First-principles data

Formula; Symmetry; Method; Density of states within about 0.4 eV of the Fermi level [states/eV per atom]
tetragonal Rh4YLa2Sb3; P-4m2, tetragonal; HSE06 hybrid DFT; 0.550